Calculated properties

Ca$_{5}$AlTi$_{3}$NbSi$_{5}$O$_{25}$ in P$\bar{1}$, triclinic / HSE06 / calculated band gap with spin-orbit coupling: 4.66 eV
thallium lanthanum plutonium sulfide (Tl$_{3}$LaPu$_{2}$S$_{6}$) in C2/m, monoclinic / r2SCAN+rVV10 / electrons per atom (filled shells, Tl 6s): 1.9 / band centre from the valence band top (filled shells, Tl 6s): -4.74 eV / electrons per atom (filled shells, Tl 6p): 0.9 / electrons per atom (filled shells, La 5d): 1.7 / electrons per atom (filled shells, La 4f): 0.2 / band centre from the valence band top (filled shells, La 4f): -2.11 eV
Ba2Ru3O9(OH) in P212121 / r2SCAN / formation energy: -1.72 eV per atom
sodium lead mercury chloride (Na$_{2}$PbHgCl$_{6}$) in R3, rhombohedral / r2SCAN+rVV10 / field gradient Vzz (Pb): 5.18 ×10²¹ V/m² / field gradient's asymmetry (Pb): 0.00